Crystal, Symmetry, System, Method, Result
(112̄0)-oriented AlLa₂Pt surface, "R3m, rhombohedral", 13.6 Å slab, r2SCAN, surface energy σ 1.07 J/m2
Nb3AuN, R-3m, -, r2SCAN, cell parameter a 6.001 angstrom; lattice constant c 7.338 angstrom